DFT results

the thallium uranium chloride Tl2UCl5 in Pnma was studied in r2SCAN+rVV10, where its energy of formation equals -1.8 eV per atom.
Within r2SCAN meta-GGA, SnSc2Nd2SiO in C2/m is found to have an energy of formation of -1.6 eV per atom.
Be4B6O13 in R3m was studied in HSE06 hybrid DFT, where its energy of formation equals -2.6 eV per atom.
Within r2SCAN meta-GGA, the Nb-Ru-Ga compound NbRu3Ga4 in Im-3m is found to have an energy of formation of -0.2 eV per atom.
Within r2SCAN+rVV10, the lanthanum cobalt carbide La3CoC4 in C2/m is found to have an energy of formation of -0.3 eV per atom.
Hf4KSi6Te2 in Cmmm was studied in r2SCAN+rVV10, where its energy of formation equals -0.7 eV per atom.
Within r2SCAN meta-GGA, the Zn-Al compound Zn2Al in P4/mmm is found to have an energy of formation of 0.0 eV per atom.
Within r2SCAN meta-GGA, AlMg2LiTeSe2S in R-3m is found to have an energy of formation of -1.2 eV per atom.
TiGe2O6 in Pbcn was studied in HSE06 hybrid DFT, where its energy of formation equals -2.1 eV per atom.
Within r2SCAN meta-GGA, the nickel zinc antimonide NiZnSb in Pnma is found to have an energy of formation of -0.1 eV per atom.
Within r2SCAN meta-GGA, IrSiP in Pmn21 is found to have an energy of formation of -0.6 eV per atom.
Within r2SCAN meta-GGA, Mg2VRh4Al in Fd-3m is found to have an energy of formation of -0.7 eV per atom.